| Crystal | Method | Log10 of the backward rate constant in s⁻¹ (300 °C, per site at unit coverages) | Log10 of the reaction probability per collision from the gas (300 °C) |
|---|---|---|---|
| reaction Rh(C2H4)2(Cp)* → Rh(cyclo[CCHCHCHCH])(C2H4)2* + H* on Rh(111) | harmonic transition-state theory on RPBE//rev-vdW-DF2 | 0.3 | -11.0 |